Calculated properties

With r2SCAN+D3(BJ)-ATM, we obtain for F substituting for S (next to 1 Mo and 2 Nb) in NbMo2ReS8 (space group Pmm2) (1 in 16) a substitution energy E_sub of -2.12 eV.

Calculations on Ti3Mo2C5 (space group C2/m) with HSEsol yield an average DOS within approximately ±0.4 eV of the Fermi level of 0.277 states/eV per atom.

With r2SCAN, we obtain for neutral Ni on the Sb site (4-fold site) in La2IrNi4Sb3 (space group P-4m2) (30-atom cell, from the pure elements) a ΔE_f of 1.44 eV.

With HSE06, we obtain for neutral interstitial O in Fe3Al (space group Fm-3m) (32-atom cell) a total magnetization of the cell of 64.64 μ_B and a largest local spin magnetic moment μ_spin of 2.959 μ_B.

Calculations on neutral Zn on the Mg site (site 2 of 3) in ordered Mg0.375Hg0.125Zn0.5Te (space group P3m1) (48-atom cell, from the pure elements) with r2SCAN yield a ΔE_f of 0.96 eV.

Calculations on the SrHN (001) surface (space group Cmcm) (8.1 Å film) with r2SCAN yield an ionization potential of 2.65 eV.

With PBEsol+DMFT, we obtain for BaFeNiP2 (space group C2) a largest long-lived d-shell local moment in the paramagnetic state of 0.901 μ_B and a maximum short-time (τ = 0) d-shell moment of 1.932 μ_B.

With HSE06, we obtain for CoNbGe2 (space group P4/nmm) (remark: doubtful: it includes the strain energy of another functional's geometry) a heat of formation of -0.22 eV/atom.

Calculations on the PdNiSn (001) surface (space group P21/m) (12.4 Å film) with HSE06 yield a calculated energy gap of 0.00 eV.

Calculations on VRu3 (space group Pm-3m) with PET-OMat-S (machine-learned potential) yield a heat of formation of -0.07 eV/atom.

Calculations on Li2Mg2BiAs (space group P-4m2) with evGW0@r2SCAN yield a calculated energy gap of 1.32 eV.

Calculations on the ordered Ge0.6Si0.4 (001) surface (space group I41/amd) (20.9 Å film, hydrogen-capped) with optPBE-vdW yield an E_vac − E_CBM of 3.94 eV.

Calculations on the Pb6Se5Te (010) surface (space group C2/m) (19.6 Å film) with PBEsol yield a calculated smallest valence-to-conduction band gap at the same k-point of 0.193 eV.

Calculations on Si substituting for P (site 4 of 6) in Ga5Al3P6As2 (space group Cm) (1 in 12) with r2SCAN+D3(BJ)-ATM yield a substitution energy E_sub of 2.04 eV.

With BEEF-vdW, we obtain for Rh4InSe8 (space group F-43m) an average DOS within approximately ±0.4 eV of the Fermi level of 0.566 states/eV per atom.

With PBEsol, we obtain for the Mg2Pd3Zn (101) surface (space group P4/mmm) (11.4 Å film) an E_vac − E_F of 3.81 eV.

Calculations on the Na4TlI5 (010) surface (space group Immm) (13.2 Å film) with HISS+SOC yield a calculated smallest valence-to-conduction band gap at the same k-point of 3.955 eV.

With r2SCAN, we obtain for Si replacing Ga in MnGa2SbO8 (space group Cmmm) (1 in 4) (remark: doubtful: the average over energy may be far from the value at the Fermi level itself, and can even change the other way) an average DOS within approximately ±0.4 eV of the Fermi level of 0.197 states/eV per atom.

Calculations on the (11-20) surface of MgHf2C (space group R-3m) (4.9 Å film) with r2SCAN+SOC (remark: doubtful: it includes the strain energy of another functional's geometry) yield a surface energy γ of 2.22 J/m^2.

Calculations on Cd replacing Zn (14-fold site) in Pd4Zn2GaSn (space group P4/mmm) (1 in 8) with r2SCAN yield a substitution energy E_sub of 0.12 eV.

Calculations on Ta substituting for Sn in ZnSnSb2 (space group I-42d) (1 in 8) with AM05 (remark: doubtful: it includes the strain energy of another functional's geometry) yield a substitution energy E_sub of 2.56 eV.

Calculations on the (11-20) surface of CaAg2S2 (space group P-3m1) (10.3 Å film) with LDA yield a calculated energy gap of 0.78 eV.

With PBEsol, we obtain for La8P8Se7S (space group Pm) a V/N of 23.7 Å³/atom.

Calculations on a two-dimensional structure of Sn4PtS9Se (space group Cm) (1 layer) with LDA (remark: doubtful) yield an E_vac − E_CBM of 5.15 eV.